ωB97M-V//ωB97X-D3(BJ) predicts that gaseous Al(SiMe3)Cl2 (name: dichloro(trimethylsilyl)aluminium) has a share of the orbital emptied by vertical ionization that lies outside the free atoms' occupied shells of 5 % and a root-mean-square radius of the orbital emptied by vertical ionization of 2.2 Å. ωB97M-V//ωB97X-D3(BJ) gives gaseous Al(CF3)Cl (name: chloro(trifluoromethyl)aluminium) a share of the orbital emptied by vertical ionization that lies outside the free atoms' occupied shells of 8 % and a root-mean-square radius of the orbital emptied by vertical ionization of 1.8 Å.